## Ru₂Pr₅O₁₂ (#12)
r2SCAN meta-GGA results
remark: 4f levels left out
calculated min. direct gap: 1.22 eV